{"formula": "Zr3Co2Ga4", "sg": "C2/m", "case": "(0 1 0) surface, 8.1 Å thick layer", "xc": "HSE06", "electronic density of states near the Fermi level (within about 0.2 eV) [states/eV per atom]": 0.388}
{"formula": "TiPdGe", "sg": "P63mc", "xc": "TM", "remark": "doubtful: it includes the strain energy of another functional's geometry", "E_form [eV/atom]": -0.7}
{"formula": "SnZnS2", "sg": "Cm", "case": "sheet, 1 layer", "xc": "r²SCAN+D3(BJ)-ATM+SOC", "CBM effective mass [m_e]": 0.35}
{"formula": "La2RhAs2", "sg": "P63/mmc", "case": "(10-10) surface, 11.0 Å thick layer", "xc": "PBEsol", "WF [eV]": 3.1}